Computed values

the zirconium tin selenide Zr<sub>5</sub>Sn<sub>3</sub>Se in P6<sub>3</sub>/mcm (r2SCAN-relaxed structure) was studied in hybrid DFT (HSE06), where its resistivity–mean free path product for transport along a, constant-λ approximation equals 48.2 ×10⁻¹⁶ Ω m², its (ρ₀λ)_c, constant mean free path equals 23.6 ×10⁻¹⁶ Ω m² and its resistivity times electron mean free path (same λ for all states, from the directional mean of the conductivity) equals 35.8 ×10⁻¹⁶ Ω m².

the pre-abstraction complex for MoO<sub>2</sub>Cl<sub>2</sub> + CH<sub>3</sub> → MoO<sub>2</sub>Cl + CH<sub>3</sub>Cl (gas phase) (S = 1/2) was studied in PW6B95-D3(BJ)//ωB97X-D3(BJ) (remark: not checked against measurements), where its enthalpy at 298 K with respect to the infinitely separated reactants equals -10.0 kJ/mol.

O_i in a-In-Zn-O (In:Zn = 1:2) (at a site where it rests at charge 0 as a peroxide ion, with O bonded to In at 2.18 Å, In at 2.23 Å, In at 2.32 Å, and O bonded to Zn at 2.02 Å, Zn at 2.05 Å, Zn at 2.27 Å, Fermi level at the conduction band minimum, against ½O2) was studied in HSE06 (relaxed in HSE06) (remark: a learned potential made the glass; not checked against measurements, and a related check on crystals missed; one site in one model; includes a lasting rearrangement of the glass; a lower form of another sort isn't counted), where its formation energy in charge state -1 equals 0.59 eV.

gaseous MoCp2Me2⁻ (doublet, anion of: bis(cyclopentadienyl)dimethylmolybdenum) was studied in B2GP-PLYP-D3(BJ)//ωB97X-D3(BJ), where its quartet-state electronic energy with respect to the doublet state equals 0.48 eV.

Within RPBE//rev-vdW-DF2, the reaction Rh(CH2CHCH2)* + H* → Rh* + CH3CHCH2* on Al/Rh-terminated RhAl(110) (remark: this method puts whole depositions too far uphill) is found to have a Δ<sub>r</sub>E for separately adsorbed species of 0.42 eV.

A surface Ni atom (bonded to 5 Si, and to Al of the adsorbate; 0.1 Å below the adsorbate-free surface's top heavy atom) beside intact adsorbed AlEt3 on bare Pnma-NiSi(010) (shortest cell edge along b) (adsorbed at an areal density of 0.89/nm²) was studied in r²SCAN ΔSCF on r²SCAN+rVV10 geometries (remark: its lab check passed, but had no case like this; the thin slab distorts; the surface is metastable, as it has a lower form; its calibration, in a metal, may not carry over; at best metastable, as a reacted form is lower), where its Fermi-referenced Ni 2p3/2 XPS binding energy calibrated to a single measured peak equals 853.18 eV.

Within harmonic transition-state theory on r²SCAN+rVV10//rev-vdW-DF2, the reaction Mo(C6H6)* → Mo(cyclo[CCHCHCHCHCH])* + H* on Si-terminated tetragonal MoSi2(112) precovered with 9.7 Si per nm² (surface cell area 1.24 nm²) (remark: the same calculation in rev-vdW-DF2 missed its lab check on clean surfaces' barriers; the surface itself rearranges; the layer rearranges into a lower form than its reference; the layer has a lower arrangement that the search missed; the barrier may be far too high, as the path may not begin at the reactant's lowest pose; counts from the reactant's rearranged layer; the top may be too high, as its layer is in a higher form than the reactant's; the barrier may be too low, as DFT didn't follow the whole path) is found to have a log₁₀ of the forward rate constant k<sub>f</sub> (s⁻¹) at 200 °C of -9.6, a log₁₀ of the forward rate constant k<sub>f</sub> (s⁻¹) at 300 °C of -5.4, a log₁₀ of the forward rate constant k<sub>f</sub> (s⁻¹) at 400 °C of -2.4 and a lg(k<sub>rev</sub>/s⁻¹) at 300 °C, site-normalised, unit coverages of -1.7.

Within ωB97M-V/SMD//B3LYP-D4 with no outer waters, the uncharged aqueous species [NbO(O<sub>2</sub>)(OH)(H<sub>2</sub>O)<sub>3</sub>] (distorted pentagonal bipyramidal, singlet, ligand bound by 2 O; ligand, in any protonation state: peroxide) is found to have an intrinsic atomic orbital partial charge on niobium of 1.73 e, a sum of IAO partial charges over the atoms of the O<sub>2</sub> ligand of -1.02 e, an IAO partial charge on the oxo oxygen of -0.72 e, a sum of IAO atomic charges over the OH ligand of -0.51 e, an IAO charge per coordinated H2O (avg.) of 0.17 e and a partial charge on the most positive H atom from intrinsic atomic orbital analysis of 0.443 e.